First-principles data

Crystal; Case; Functional; Remark; Charge state stable throughout the band gap of In0.5Ga0.5As [e]
interface-adjacent O vacancy in the Al2O3/In0.5Ga0.5As(001) heterostructure with a cation-terminated In0.5Ga0.5As surface; 0.1 Å into the In0.5Ga0.5As from interface 1, the upper cation-terminated (001) face of In0.5Ga0.5As against Al2O3; hybrid DFT (HSE06); "one site in one model; shallow levels aren't counted"; 0.00